Calculated properties

formula & case & theory & remark & result \\
\hline
the gas-phase dissociation IrMeF2⁻ → IrF2 + CH3⁻ & - & ωB97M-V//ωB97X-D3(BJ) & not checked against measurements & 0 K dissociation energy 4.54 eV \\
(0001) facet of hexagonal La$_{2}$O$_{3}$ bearing 10.0 hydroxyl (OH) groups per square nanometer & reaction HfCl4 → HfCl3* + Cl*, supercell area of 1.20 nm² & optB88-vdW//r2SCAN+rVV10 & r2SCAN+rVV10 missed its lab check on barriers; other bonds change too; the slab has a lower form; the surface has many forms, and lower ones may exist & transition-state level, with the zero of energy at the separated reactants -2.91 eV \\
hydroxylated m-ZrO$_{2}$(-111) with 4.5 × 10¹⁴ bridging OH/cm² & reaction O-H* + HfCp(NMe2)3 → O-Hf(C5H5)(NMe2)2* + HNMe2 (HfCp(NMe2)3 = (cyclopentadienyl)tris(dimethylamido)hafnium), supercell area of 1.33 nm² & HSE06-D3(BJ)//r2SCAN+rVV10 & r2SCAN+rVV10 missed its lab check on barriers & transition-state level, with the zero of energy at the separated reactants -1.52 eV \\
CoSi(100) slab with one Sn atom substituted at the Co site 0.9 Å below its Co/Si-terminated surface & Sn shifts off the site during geometry optimization & r2SCAN+rVV10 on rescaled rev-vdW-DF2 geometries & the same calculation in rev-vdW-DF2 missed its lab check on pure metals; the slab may have a lower magnetic state & segregation energy relative to the equivalent site 4.3 Å below the surface (negative if this site is favored) -4.69 eV \\
a-SiO$_{2}$ with F at an areal density of 4.1 × 10¹⁴ cm⁻² & etch step (*O)SiF3 + CH3F(g) → *OCH3 + SiF4(g) (CH3F breaking the last Si-O back bond; once the site has reacted with 1 HF), Si site with initial Si-F bond lengths of 1.56, 1.57 and 1.57 Å and Si-O of 1.61 Å, cleavage of the 1.61 Å bond, 1.45 nm² surface cell & HSE06-D3(BJ)//r2SCAN+rVV10 with a ωB97M-V cluster correction & not checked against measurements; one patch of a glass that a learned potential made; one site of one small amorphous model; the surface is metastable, as it has a lower form & reactant adsorption energy (negative if bound) -0.17 eV; ΔE (separated reactants → separated products) -0.03 eV; ΔE (separated reactants → adsorbed products) -0.42 eV \\
gas-phase reaction Al(CH3CH(CH2)CH3)Cl2 → Al(CH3)Cl2 + CH3CHCH2 & - & transition-state theory on CCSD(T)//PBE0-D3(BJ) with Lindemann falloff & the same calculation in ωB97M-V missed its lab check on main-group rates & log₁₀ of the unimolecular rate constant k$_{uni}$ (s⁻¹) at 300 °C in 100 Pa of N$_{2}$ -1.5 \\
bare TiN(100) slab & reaction Ru(EtCp)(dmpd) → Ru(dmpd)* + EtCp* (Ru(EtCp)(dmpd) = (2,4-dimethylpentadienyl)(ethylcyclopentadienyl)ruthenium) at a full inhibitor layer of trimethoxy(propyl)silane (bound by Si(nPr)(OMe)3 → SiC5H13O2* + CH3O*; 1.7 per nm²), A = 1.78 nm², P = 10 Pa & transition-state theory on rev-vdW-DF2//r2SCAN+rVV10 & not checked against measurements; a product has no bond to the surface, and might desorb; a spectator ligand has slipped on or left its metal; from a constrained structure, not a true saddle; with estimated vibrations & log10 k$_{r}$ (reverse reaction, k$_{r}$ in s⁻¹) at 250 °C -1.4 \\
the reaction NbI5(g) + 2 SiHCl3(g) + 9/2 H2(g) → NbSi2(s) + 6 HCl(g) + 5 HI(g) & - & RPBE//rev-vdW-DF2 & this method missed its lab check, putting depositions too far uphill & reaction energy from total electronic energies 5.75 eV; free energy change of the reaction at 200 °C, 1 bar of each gas 3.17 eV; free energy change of the reaction at 300 °C, 1 bar of each gas 2.67 eV; free energy change of the reaction at 400 °C, 1 bar of each gas 2.18 eV \\
β-Si$_{3}$N$_{4}$(0001) with NH$_{2}$ and NH coverages of 6.0 and 6.0 nm⁻² & etch step (*N)2SiF2 + COF2(g) → (*N)SiF3 + *N(COF) (COF2 breaking the Si-N back bond; once the site has reacted with 1 HF; the site also has a dative bond to *NH2), in-plane cell area of 1.50 nm² & r2SCAN+rVV10 & - & ZPE correction to the activation energy from the adsorbed state -0.04 eV; zero-point energy correction to the TS energy with respect to the isolated reactants -0.01 eV; ΔZPE for reactant adsorption 0.03 eV; ZPE(product) − ZPE(separated reactants) 0.05 eV \\
the reaction N2O* → N2* + O* on Ru(0001) precovered with 7.9 CO per nm² & 1.02 nm² cell & rev-vdW-DF2 & not checked against measurements & reaction energy for separately adsorbed reactants and products -2.83 eV \\
the reaction NiF* → Ni* + F* on Ni/Si-terminated NiSi(111) & - & optB88-vdW//rev-vdW-DF2 & the same calculation in rev-vdW-DF2 missed its lab check; a bond is so stretched that an adsorbate may be little more than its pieces; no saddle was found on the path & activation energy along the proposed path, from the adsorbed reactant 0.00 eV \\
SiHCl* → SiH* + Cl* on the Si-terminated TaSi$_{2}$(10-12) surface & - & harmonic transition-state theory on rev-vdW-DF2 & this method missed its lab check on barriers & log10(k$_{f}$/s⁻¹) at 200 °C 5.8; log10(k$_{f}$/s⁻¹) at 300 °C 7.1; log10(k$_{f}$/s⁻¹) at 400 °C 8.0; base-10 logarithm of the per-site reverse rate constant in s⁻¹ at 300 °C and unit coverages 3.9 \\